First-principles data

Compound	Space group	Functional	Remark	Result
Ta7In	Fm-3m	GGA-PBEsol	doubtful: the cell is unstable against strain in DFT	C11 144.9 GPa; C12 217.1 GPa; C44 80.84 GPa
NaTaAs2	I-42d, No. 122	PET-MAD-S 1.6 (machine-learned potential)	-	C11 46.82 GPa; C12 23.66 GPa; C13 25.01 GPa; C33 26.40 GPa; C44 8.46 GPa
HgPbS2	P-4m2, No. 115	N12	doubtful: the cell is unstable against strain in DFT	C11 58.16 GPa; C12 32.75 GPa; C13 41.56 GPa; C33 55.94 GPa; C44 -15.40 GPa
TiZrW2Si2	I4mm, No. 107	MACE-MPA-0 (machine-learned potential)	-	C11 251.1 GPa; C12 256.4 GPa; C13 145.2 GPa; C33 345.6 GPa; C44 93.61 GPa
BaMgO2	P4/nmm	MACE-MPA-0 (machine-learned potential)	doubtful: the cell is unstable against strain in DFT	C11 88.00 GPa; C12 152.6 GPa; C13 37.92 GPa; C33 150.5 GPa; C44 35.27 GPa
ScPt2	I4/mmm, No. 139	PET-OMat-S (machine-learned potential)	doubtful: the cell is unstable against strain in DFT	C11 127.5 GPa; C12 181.6 GPa; C13 131.9 GPa; C33 204.6 GPa; C44 48.89 GPa
MgPt2In	P4/mmm, No. 123	PET-MAD-S 1.6 (machine-learned potential)	-	C11 130.1 GPa; C12 139.6 GPa; C13 100.7 GPa; C33 213.9 GPa; C44 64.35 GPa
TiNbAs	P4/nmm, No. 129	GGA-PBEsol	doubtful: the cell is unstable against strain in DFT	C11 166.5 GPa; C12 212.5 GPa; C13 91.45 GPa; C33 344.9 GPa; C44 60.92 GPa
BaCaAuSb	F-43m, No. 216	SevenNet-l3i5 (machine-learned potential)	-	C11 54.38 GPa; C12 27.90 GPa; C44 -1.81 GPa
Al2NiSi	P6_3/mmc, No. 194	GGA-PBEsol	doubtful: the cell is unstable against strain in DFT	C11 117.4 GPa; C12 173.9 GPa; C13 71.08 GPa; C33 204.6 GPa; C44 30.26 GPa
SnPtGe	F-43m, No. 216	PET-OMAD-S (machine-learned potential)	-	C11 123.1 GPa; C12 89.99 GPa; C44 -4.67 GPa
AcAgOSe	P4/nmm, No. 129	MACE-MPA-0+D3(BJ) (machine-learned potential)	-	C11 153.8 GPa; C12 56.15 GPa; C13 59.77 GPa; C33 100.2 GPa; C44 40.71 GPa
YbIn2Sb2	P-3m1, No. 164	GGA-PBEsol	doubtful: the cell is unstable against strain in DFT	C11 52.88 GPa; C12 26.01 GPa; C13 32.19 GPa; C33 48.27 GPa; C44 -55.70 GPa
SrSnF6	R-3m, No. 166	GGA-PBEsol	-	C11 76.05 GPa; C12 69.81 GPa; C13 36.24 GPa; C33 126.2 GPa; C44 13.86 GPa
NaBaAs	P63/mmc	PET-OMat-S (machine-learned potential)	-	C11 34.30 GPa; C12 44.45 GPa; C13 10.67 GPa; C33 62.28 GPa; C44 18.01 GPa
Fe3In	Pm-3m, No. 221	HISS	doubtful: the run may have ended in a false, metastable or unconverged electronic or spin state	C11 29.78 GPa; C12 69.89 GPa; C44 -134.8 GPa
ordered Ti3Ge0.5Si0.5	P-6m2, No. 187	GGA-PBEsol	doubtful: the cell is unstable against strain in DFT	C11 -70.87 GPa; C12 398.9 GPa; C13 90.35 GPa; C33 260.1 GPa; C44 58.62 GPa
K2CsSbO4	I-4, No. 82	LDA	-	C11 87.83 GPa; C12 23.04 GPa; C13 20.82 GPa; C33 64.34 GPa; C44 -3.13 GPa
SrMgO2	P4/nmm, No. 129	GGA-PBEsol	doubtful: the cell is unstable against strain in DFT	C11 -1224 GPa; C12 1507 GPa; C13 38.02 GPa; C33 197.3 GPa; C44 46.45 GPa
Pt2CuIn	Fm-3m, No. 225	HSEsol	doubtful: the cell is unstable against strain in DFT	C11 106.3 GPa; C12 240.6 GPa; C44 87.16 GPa
NbSi2C3	I-4m2, No. 119	SevenNet-l3i5 (machine-learned potential)	-	C11 314.9 GPa; C12 55.87 GPa; C13 117.1 GPa; C33 218.9 GPa; C44 -5.86 GPa
MgAuCuGa	F-43m	MACE-MPA-0 (machine-learned potential)	-	C11 84.00 GPa; C12 86.61 GPa; C44 28.58 GPa
HfV2In4	I4/mmm, No. 139	GGA-PBEsol	doubtful: the cell is unstable against strain in DFT	C11 134.6 GPa; C12 165.2 GPa; C13 60.53 GPa; C33 207.7 GPa; C44 56.17 GPa
Ba2SrTeO6	R-3	GGA-PBEsol	doubtful: the cell is unstable against strain in DFT	C11 142.4 GPa; C12 108.0 GPa; C13 77.56 GPa; C33 159.0 GPa; C44 24.25 GPa